At the HSE06 hybrid DFT level, polar orthorhombic (Pca21) HfO2 with Al on 12.5% of the cation sites and compensating vacancies on 3.12% of the O sites, with the dopants clustered on neighbouring sites (stress-free, Hf28Al4O62 cell) (remark: not checked against measurements) shows a VRH bulk modulus of 183 GPa and an isotropic aggregate shear modulus, (G_V + G_R)/2 of 97 GPa.